At the r²SCAN+rVV10 level, SrOs2O8 in C2/m, #12 shows a ΔHf of -1.44 eV per atom.
According to DFT-r2SCAN, Na2PbNpS4 in P2/m has a ΔHf of -1.46 eV per atom.
At the DFT-r2SCAN level, RbZn2(BO3)Cl2 in R32, #155 shows a ΔHf of -2.04 eV per atom.
At the r²SCAN+rVV10 level, KYCuBr5 in C2/c shows a ΔHf of -1.62 eV per atom.
According to DFT-r2SCAN, YCu2Zn5 in Immm, #71 has a ΔHf of -0.23 eV per atom.
When Se (amorphous, vitreous) is measured, the formation enthalpy is 5 kJ/mol, or 0.0518 eV/atom (298 K). According to r²SCAN+rVV10, Se in C2221, #20 has a ΔHf of 0.04 eV per atom.
At the r²SCAN+U level, SrNp2F11 in Ibam, #72 shows a ΔHf of -3.80 eV per atom.
According to r²SCAN+rVV10, LiGdBr4 in I41/a has a ΔHf of -1.96 eV per atom.
According to r²SCAN+rVV10, Tc2Br3F3 in P2/c, #13 has a ΔHf of -1.32 eV per atom.
According to DFT-r2SCAN, Cu2NiTi3S8 in R-3m, #166 has a ΔHf of -1.14 eV per atom.
At the DFT-r2SCAN level, CrRu3P2 in Pmc21, #26 shows a ΔHf of -0.52 eV per atom.
At the DFT-r2SCAN level, Mg6HfS8 in Fm-3m, #225 shows a ΔHf of -1.69 eV per atom.
According to r²SCAN+rVV10, K2ScPaTe4 in P2/m, #10 has a ΔHf of -1.30 eV per atom.
According to DFT-r2SCAN, ScPdZn2 in Cmcm, #63 has a ΔHf of -0.56 eV per atom.
According to r²SCAN+rVV10, MnAlTe4 in P2/m, #10 has a ΔHf of -0.35 eV per atom.
At the r²SCAN+rVV10 level, FrAuUSe3 in Cmcm, #63 shows a ΔHf of -1.24 eV per atom.
According to DFT-r2SCAN, SrUN2 in R-3m, #166 has a ΔHf of -1.41 eV per atom.
According to DFT-r2SCAN, Pd2PtAg9 in P4/mmm has a ΔHf of -0.05 eV per atom.
According to DFT-r2SCAN, NbZn15 in P-6m2, #187 has a ΔHf of 0.00 eV per atom.
At the DFT-r2SCAN level, Y3Ir2AgIn3 in P-62m shows a ΔHf of -0.70 eV per atom.
According to DFT-r2SCAN, Ti4InAlC2 in P-6m2, #187 has a ΔHf of -0.79 eV per atom.
At the DFT-r2SCAN level, ScMg2Pt2 in Pmmn, #59 shows a ΔHf of -0.90 eV per atom.
According to r²SCAN+rVV10, MgHg2CdSe4 in I-42m, #121 has a ΔHf of -0.65 eV per atom.
At the r²SCAN+rVV10 level, CsKBa2I6 in R3, #146 shows a ΔHf of -1.88 eV per atom.